First-principles data

- orthorhombic MgHg2Te3 (magnesium mercury telluride) (space group Imm2, orthorhombic): DFT-PBEsol (remark: without LO-TO splitting) highest Γ-point phonon frequency 244 cm^-1
- hexagonal Sc2ZrO (scandium zirconium oxide) (space group P6_3/mmc, hexagonal): hybrid DFT (HSE06) lowest zone-center optical phonon frequency (negative if imaginary) 54.04 cm^-1